Q: What does the study of adsorption in BEEF-vdW (on RPBE's structures) give for the (100) surface of Au8GeAs15 (space group P1) (slab: large)?
A: The Bayesian error estimate for the COOH adsorption energy (BEEF-vdW) is 0.20 eV, the Bayesian error estimate for the HCOO adsorption energy (BEEF-vdW) is 0.24 eV and the BEEF-vdW ensemble uncertainty in the adsorption energy difference between COOH and HCOO is 0.10 eV.

Q: What does DFT-HSE06 give for Al8B4C3 (space group R-3c, #167)?
A: The calculated minimum direct energy gap is 1.56 eV.

Task: estimate the r2SCAN+rVV10 result for LiGe10MoTe8Se4 (space group Cm, #8).
Answer: calculated band gap 0.6 eV

Task: estimate the DFT-r2SCAN result for Sc2O2Se (space group Pnma, #62).
Answer: mass per unit volume 4.31 g cm⁻³, decomposition energy (negative if stable) -7 meV/atom and cohesive energy Ec 6.49 eV per atom

Task: estimate the DFT-r2SCAN result for the Zn2Mo3O8 (0001) surface (space group P63mc, #186) (remark: may be polar).
Answer: specific surface energy 1.0 J/m²

Task: estimate the DFT-r2SCAN result for Ta48Ge15Sb (space group P1, #1).
Answer: formation energy from the elements -0.3 eV per atom

Q: What does DFT-r2SCAN give for ScNi2P2 (space group P-3m1, #164)?
A: The formation energy from the elements is -1.0 eV per atom.

Task: estimate the DFT-r2SCAN result for Pb3NdAlTi3O12 (space group R3c, #161).
Answer: cell volume per atom 12 Å³/atom